Computed values

S at the (11-22)[1-100] symmetric tilt grain boundary in hcp Ru, one solute atom per 0.95 nm² by RPBE (remark: only its sign in r2SCAN was checked against measurements) -> Rice-Wang strengthening energy per solute atom (positive = strengthening, negative = embrittling), solute left at its as-cleaved site -3.16 eV